DFT results

intermetallic AuIn2 (Fm-3m), uniaxial strain ∥ [110]: -2% by PBEsol => volumetric mass density 10.21 g/cm³, mean NN distance 2.815 Å, shortest In–neighbor distance in the first coordination shell 2.815 Å, distance from In to its farthest first-shell neighbor 2.835 Å, strain averaged over the two transverse directions 0.748 % [lab value: unstrained AuIn2 (Fm-3m): density = 10.3 g/cm³]
intermetallic Ir3Cu (P-6m2) by PBEsol => volumetric mass density 19.57 g/cm³, mean NN distance 2.647 Å, a-axis lattice constant 2.694 Å, unit-cell edge length c 8.642 Å, average distance from the Ir site to its 12 nearest neighbors 2.683 Å